Simulation summary

ωB97M-V/C-PCM//B3LYP-D4 run on aqueous-phase scission of the aluminum–arsenic bond in AlCl2(H2O)-AsH2 (a molecular model for AlAs) by the OH⁻ ion, hydrolysis in 1 M etchant with 3 extra explicit solvent waters (remark: this method missed its lab check; the metal has fewer neighbors than in many solids, so may react far more easily than its film; the metal may hold too few waters; ωB97M-V's barriers on metals are below measured ones) finished: Gibbs energy barrier at 25 °C (largest rise from the reactants or any minimum reached first) = 29.1 kJ/mol, log10 of the Eyring rate per bond in s⁻¹ (25 °C, 1 mol/L of etchant) = 7.7
r²SCAN+rVV10 run on amorphous Ta3N5 network, reaction Ta-N + H2 → Ta-H + H-N of one molecule with one Ta-N bond, at one 2.15 Å bond picked as typical, with the attacked Ta bonded to 6 N, and the leaving N to 4 Ta at angles of 77°, 103° and 163° to the bond, with the molecule beside it, before it reacts (remark: a learned potential made the glass; other bonds change too) finished: distance from the attacked Ta to the leaving N = 2.12 Å, distance from the attacked Ta to the molecule's attacking H = 2.02 Å, distance from the molecule's attacking H to the transferred H = 0.77 Å, distance from the leaving N to the transferred H = 2.13 Å
HSE run on Ge, interstitial Zn, at the measured lattice, charge +1, spin 1/2, about Td symmetry, nucleus: Ge with 4 Ge at 2.44 to 2.45 Å, 5.02 Å from the atom with the most spin, mean of 4 alike (remark: probably depends on the cell's size; the isotropic part lacks core polarization) finished: isotropic ⁷³Ge hyperfine coupling a = -34.1 MHz, axial ⁷³Ge hyperfine coupling b (A∥ = a + 2b) = -2.84 MHz
r²SCAN+rVV10 run on amorphous MgSiO3 network, reaction Mg-O + NH3 → Mg-NH2 + H-O of one molecule with one Mg-O bond, at one typical 2.19 Å bond of the attacked MgO6 unit, leaving-group O attached to 1 Si and 3 Mg, its other bonds at 90°, 90° and 99° to this one (remark: this method missed its lab check on reaction energies; a learned potential made the glass; other bonds change too; the search is unsure in glasses with a metal) finished: free energy of reaction (each gas at 1 bar, 25 °C) = 1.75 eV, free energy of reaction (each gas at 1 bar, 400 °C) = 2.38 eV, free energy of reaction (each gas at 1 bar, 900 °C) = 3.16 eV
DLPNO-CCSD(T)/CBS//B3LYP-D4 plus ωB97M-V/SMD solvation run on aqueous oxidation of the Si-H bond of Si(SiH3)(NH2)(OH)-H (a cluster model of silicon with nitrogen) by HO2⁻, 3 additional explicit waters, etchant concentration 1 mol L⁻¹, via a stepwise oxidation mechanism, not the lowest route located (remark: this method missed its lab check; rough, as a constrained structure stands in for a saddle) finished: Gibbs energy barrier at 25 °C (largest rise from the reactants or any minimum reached first) = 62.5 kJ/mol
transition-state theory on HSE06-D3(BJ)//r²SCAN+rVV10 run on clean α-Al2O3(0001), etch step CF4(g) → CF2 (on 1 O) + 2 F (each on 1 Al), with the surface's O-Al formed, and O-Al parted (CF4 breaking its C-F bond), cell area 1.37 nm² (remark: not checked against measurements) finished: log10 of the rate of crossing the barrier in s⁻¹ (from the gas at 1 Torr, per free site, 25 °C) = -25.3, log10 of the rate of crossing the barrier in s⁻¹ (from the gas at 1 Torr, per free site, 250 °C) = -13.5, log10 of the rate of crossing the barrier in s⁻¹ (from the gas at 1 Torr, per free site, 600 °C) = -7.1, log10 of the rate constant of crossing the barrier in s⁻¹ (from the adsorbed state, 25 °C) = -19.6, log10 of the rate constant of crossing the barrier in s⁻¹ (from the adsorbed state, 250 °C) = -5.9, log10 of the rate constant of crossing the barrier in s⁻¹ (from the adsorbed state, 600 °C) = 1.4
rev-vdW-DF2//r²SCAN+rVV10 run on Sn(NMe2)4 adsorbed on hydroxylated monoclinic HfO2(001), with 7.6 bridging OH per nm², coverage 0.95 per nm², reacted: SnC8H25N4 (with H from the surface, on Hf and O) (remark: not checked against measurements; other products may be lower) finished: reactive adsorption energy from the gas (negative if exothermic) = -2.01 eV
r²SCAN-D4//ωB97X-D3(BJ) run on gas-phase dissociative ionization e⁻ + TaO(OH)(OtBu)2 → TaO(OtBu)2 + OH⁺ + 2 e⁻ (remark: not checked against measurements) finished: thermochemical threshold energy at 0 K = 18.42 eV
rev-vdW-DF2 run on MoOCl4(a) → MoCl4(a) + O(a) on Si-terminated Mo3Si(110) predosed to a coverage of 17.7 Mo atoms/nm², A = 1.35 nm² (remark: the saddle has no imaginary mode on a rigid slab; a reactant or product has no intact minimum) finished: Mo-O distance in the transition state (breaking bond) = 2.93 Å, net Bader charge on the adsorbate in the transition state = -2.32 e, zero-point correction to the forward barrier = -0.01 eV
HSE06 ΔSCF on r²SCAN geometries run on amorphous In-Ga-Zn oxide (In:Ga:Zn = 5:1:6), In atom (neighbours O at 2.12, 2.15, 2.15, 2.18 and 2.34 Å; nearest metal Zn at 2.99 Å), defect-free, quenched sample 6 (remark: not checked against measurements; a learned potential made the glass) finished: core-level In 3d binding-energy shift (relative to its element's mean in the defect-free film) = -0.04 eV
rev-vdW-DF2 run on CCHN* dissociation to CHC* + N* on the CoSi2(110) surface exposing both Co and Si finished: C-N distance in the transition state (breaking bond) = 2.14 Å, magnitude of the transition state's imaginary frequency (rigid slab) = 282 cm-1, net Bader charge on the adsorbate in the transition state = -3.43 e, zero-point correction to the forward barrier = -0.07 eV
r²SCAN with HSE06 band edges run on Al8SbAs7 [F-43m], interstitial Ru, ordered structure, atoms exchanged with the bulk elements (remark: a lower state may be missing; not checked against measurements) finished: formation energy with Fermi level in mid gap = 2.07 eV, most stable charge with Fermi level in mid gap = 1 e